Simulation summary

formula  space group  case  theory  result
trigonal Ni2LaAlAs2  P-3m1  -  r2SCAN+rVV10  cell volume per atom 16.6 Å³/atom
tetragonal BiCu2LiS4  I-42m  +0.75% biaxial strain parallel to (001)  r2SCAN meta-GGA  density of states within about 0.2 eV of the Fermi energy 0.418 states/eV per atom; strain energy E_s 0.351 meV per atom; mean in-plane stress (negative in compression) 0.371 GPa
triclinic TlCdF6  P-1  -  HSE06+D3(BJ)  formation energy from the elements -1.58 eV/atom
tetragonal Co2IrTi3  P4/mmm  -  GGA-PBEsol  elastic constant C13 183.1 GPa; elastic constant C33 259.4 GPa; elastic constant C44 71.40 GPa; maximum site-projected spin moment 0.713 Bohr magnetons; Poisson's ratio (Hill) 0.363; v_L (polycrystal) 5.452 km/s
SrMg2P2O8  R-3  -  GGA-PBEsol  Voigt–Reuss–Hill shear modulus 52.19 GPa; VRH Young's modulus 127.1 GPa; elastic constant C11 211.9 GPa; elastic constant C12 72.54 GPa; elastic constant C13 39.19 GPa
orthorhombic ZnGaAg2Sr  Imm2  -  rev-vdW-DF2  cell volume per atom 21.9 Å³/atom
monoclinic AuTa  P2_1/m  fixed VAu cell  optB88-vdW  theoretical band gap 0.00 eV
trigonal TiHf3Se5Te3  P3m1  -  r2SCAN+rVV10  cell volume per atom 26.4 Å³/atom
orthorhombic AsH  Ama2  -  vdW-DF2  theoretical direct band gap 0.626 eV
orthorhombic PdK2S2  Immm  -  GW (G₀W₀@PBE)  theoretical direct band gap 3.038 eV
tetragonal Pd5CuTi2  I4/mmm  -3.6% biaxial strain parallel to (001)  TASK  theoretical band gap 0.00 eV
orthorhombic LiCsTe  Pnma  -  GGA-PBEsol  static ε_r 8.3